Computed values

[HSE06] NbCaO3 in R3c (remark: doubtful: it includes the strain energy of another functional's geometry): enthalpy of formation = -2.83 eV per atom
[PBEsol] CdSnSe2 in P4/mmm (remark: without LO-TO splitting): highest optical phonon frequency at Γ = 128 cm-1
[r²SCAN] Pt3Rh in Pm-3m, at 6 GPa: lattice parameter along the a axis = 3.879 Å, mass per unit volume = 19.58 g/cm^3, mean distance to the closest neighbouring atom = 2.743 Å, smallest first-neighbour distance of platinum = 2.743 Å, largest Pt–ligand distance in the first coordination shell = 2.743 Å, relative volume change = -2.051 %
[PET-OMAD-S (machine-learned potential)] Ca2Zn2SiAs in P-6m2: Hill-averaged shear modulus GH = 35.16 GPa, VRH Young's modulus = 86.77 GPa, elastic tensor component C11 = 130.2 GPa, elastic tensor component C12 = 42.45 GPa, elastic tensor component C13 = 29.79 GPa, elastic tensor component C33 = 61.80 GPa
[SCAN] CsCl-type PdMn, (001)-plane biaxial strain: +2.4% (remark: not the ground state): electronic density of states near the Fermi level (within about 0.2 eV) = 0.362 states/eV per atom, electron spin polarization in an energy window around EF = -31.01 %, largest atomic spin magnetic moment = 4.154 μB; vs measured: unstrained PdMn (CuAuI type, P4/mmm): ordered moment 4.4 μB (for Mn, 298 K, neutron diffraction)
[TM] Sn3CuBa in I4mm: enthalpy of formation = -0.50 eV per atom
[r²SCAN] CdZn3Ba2O6 in C2: average distance d_avg from Zn to the 5 nearest atoms = 2.096 Å, average distance d_avg from Cd to the 5 nearest atoms = 2.231 Å
[r2SCAN+SOC] Ni4Nb4SiGe3 in I4mm, +0.75% uniaxial deformation along [110]: electronic density of states near the Fermi level (within about 0.4 eV) = 0.696 states/eV per atom, E_strain = 0.451 meV atom⁻¹, uniaxial normal stress (compression negative) = 1.345 GPa
[r²SCAN] barium hexafluoroiridate(IV) in R-3m (remark: without LO-TO splitting): highest optical phonon frequency at Γ = 623 cm-1
[HSE06] AlGa7N5As3 in P3m1: electronic density of states near the Fermi level (within about 0.4 eV) = 0.056 states/eV per atom
[r²SCAN] AlScBa in I4/mmm (remark: doubtful: the average over energy may be far from the value at the Fermi level itself, and can even change the other way): electronic density of states near the Fermi level (within about 0.2 eV) = 0.476 states/eV per atom
[r2SCAN+SOC] Ca4RbCs3As2Sb2 in I4mm: excess enthalpy over a mechanical mixture of P4mm Cs2Ca2AsSb and P4mm Rb2Ca2AsSb = 2.105 meV atom⁻¹
[SevenNet-0 (machine-learned potential)] MnPt2Ni2 in C2/m (remark: not the ground state; without LO-TO splitting): highest optical phonon frequency at Γ = 226 cm-1
[r²SCAN] GaTaTiC in P-3m1: lattice parameter along the a axis = 3.086 Å, unit-cell parameter c = 13.48 Å, mass per unit volume = 9.279 g/cm^3, mean distance to the closest neighbouring atom = 2.306 Å, smallest first-neighbour distance of tantalum = 2.170 Å, largest Ta–ligand distance in the first coordination shell = 2.170 Å
[revTPSS] FeRh2Sn in I4/mmm (remark: not the ground state; doubtful: it includes the strain energy of another functional's geometry): enthalpy of formation = -0.32 eV per atom
[AM05] TiZnAg2Te4 in I-4 (remark: doubtful: it includes the strain energy of another functional's geometry): enthalpy of formation = -0.26 eV per atom
[r2SCAN+D3(BJ)] SnTaZrS6 in P3m1, 1 GPa (remark: without LO-TO splitting): highest optical phonon frequency at Γ = 382 cm-1
[PET-OMat-S (machine-learned potential)] CuHg2GaS4 in I-42m: Hill-averaged shear modulus GH = 23.34 GPa, VRH Young's modulus = 61.83 GPa, elastic tensor component C11 = 76.02 GPa, elastic tensor component C12 = 47.85 GPa, elastic tensor component C13 = 49.77 GPa, elastic tensor component C33 = 82.10 GPa
[MACE-MPA-0 (machine-learned potential)] CoMoTiHf in P4mm: volume per atom = 15.9 Å^3/atom
[TM] SnOsMn2 in F-43m: net spin moment = 1.77 μB/atom
[r²SCAN] ordered Ga0.8Al0.2Sb in I-4: volume per atom = 29.0 Å^3/atom
[HSE06] HgRb2GeSe4 in I-4: calculated bandgap = 1.90 eV
[PBEsol] SnCd2SiAs4 in I-42m, +1.2% uniaxial deformation along [100]: volume per atom = 25.8 Å^3/atom
[PBEsol] Au2LiNaF8 in C2/m, (001)-plane biaxial strain: +2.4%: min. optical phonon freq. at Γ (imag. as negative) = -87.24 cm-1
[HSE06] AlAuTi in F-43m, constrained to the HfAuAl lattice: calculated bandgap = 0.98 eV
[HSE06] rock-salt HfN in Fm-3m, +2% biaxial strain in the (111) plane, other dimensions held: calculated bandgap = 0.00 eV; vs measured: unstrained HfN (Fm-3m): band gap 0 eV (a metal, no gap)
[optB86b-vdW] NiPt in R-3m: volume per atom = 13.3 Å^3/atom
[r2SCAN+SOC] ordered Si0.5Ge0.375Sn0.125 in Pm: volume per atom = 22.7 Å^3/atom
[r²SCAN] ScRbTe2 in P6_3/mmc: mass per unit volume = 4.656 g/cm^3, mean distance to the closest neighbouring atom = 3.136 Å, lattice parameter along the a axis = 4.331 Å, unit-cell parameter c = 16.93 Å, average Sc-site bond length (6 nearest neighbors) = 2.973 Å
[r2SCAN+SOC] Ag2Hf in P4/nmm, 7.5 GPa: volume per atom = 17.8 Å^3/atom
[r²SCAN] Mo2Ge3 in I4/mmm: electronic density of states near the Fermi level (within about 0.2 eV) = 0.580 states/eV per atom, orientationally averaged unscreened plasma frequency = 4.740 eV, in-plane Drude plasma frequency = 4.636 eV, ħω_p,c = 4.943 eV, bulk resistivity × MFP, directional mean = 11.66 10⁻¹⁶ Ω m², basal-plane ρλ = 10.58 10⁻¹⁶ Ω m²
[PBEsol] tantalum disilicide in Fddd, sheared by +2.25% between the [100] and [001] axes: electronic density of states near the Fermi level (within about 0.2 eV) = 0.306 states/eV per atom, E_strain = 3.130 meV atom⁻¹, shearing stress = 3.091 GPa